Computed values

r2SCAN meta-GGA gives Cs2AlTaO5 in P4/nmm a formation energy per atom of -2.64 eV/atom.
r2SCAN+U predicts that Ba2CoTaO6 (barium cobalt tantalum oxide) in #127 has a formation energy per atom of -2.84 eV/atom.
r2SCAN meta-GGA gives Fe3MoN4 (iron molybdenum nitride) in #221 a net spin moment of 0.00 μB per atom.
r2SCAN meta-GGA predicts that MnO in F-43m has a max. atomic moment of 3.86 μB, a magnetic polarization J of 0.00 T and an E(lowest non-FM order) − E(FM) of -277 meV per magnetic atom. Experiment gives MnO (Fm-3m) an ordered moment of 5 μB (for Mn, neutron diffraction).
evGW0 from PBE predicts that vacancy-ordered double perovskite K2PdCl6 in Fm-3m has a lowest direct quasiparticle bandgap at the evGW₀ level of 3.48 eV.
r2SCAN+rVV10 gives Fr4TlIBr4 in R3m a net spin moment of 0.00 μB per atom.
DFT (PBE) gives the La-Os-Al compound La5OsAl3 in #193 a calculated band-gap energy of 0.00 eV.
r2SCAN+rVV10 predicts that K4NiP2 in R-3m has a mean atomic volume of 32.2 Å^3/atom.
r2SCAN meta-GGA gives tin monosulfide in #198 a crystallographic density D_x of 4.53 g/cm3 and an energy of cohesion of 3.56 eV/atom. Experimentally, SnS (Pnma) has a cohesive energy of 682 kJ/mol, or 3.53 eV per atom (heats of formation). Experimentally, SnS (orthorhombic, Pnma) has a density of 5.08 g/cm³.
r2SCAN+D4 gives TeSe2 in #164 an E_exf of 17.5 meV Å⁻².
r2SCAN meta-GGA gives nickel trialuminide in #225 a net spin moment of 0.00 μB per atom.
r2SCANh predicts that Ba2N2(CN2) in P2/c has a calculated band-gap energy of 1.39 eV.
r2SCAN meta-GGA gives RbSbO3 in #143 a net spin moment of 0.00 μB per atom.
r2SCAN meta-GGA gives iron oxyhydroxide in #1 an energy relative to competing phases of 79 meV atom⁻¹.
r2SCAN meta-GGA predicts that W2NiC2 (tungsten nickel carbide) in #139 has a net spin moment of 0.00 μB per atom.
r2SCAN+rVV10 gives YbLu2Te4 (ytterbium lutetium telluride) in #166 a mean atomic volume of 32.1 Å^3/atom.